r2SCAN run on diffusion of Mg within the plane of the Σ3 (111)/[11̄0] symmetric tilt GB of FCC Al (remark: this method missed its lab check) finished: segregation energy from its most stable site in bulk Al (negative if bound) = -0.04 eV
RPBE run on H migration along the Ti-terminated Al(111)/TiN(111) coincidence interface, commensurate 13:12 interface supercell, rotated 16.1°, TiN strained -1.7%/-1.7% (remark: the same calculation in r2SCAN missed its lab check; an idealized interface) finished: segregation energy from its most stable site in bulk Al (negative if bound) = -0.61 eV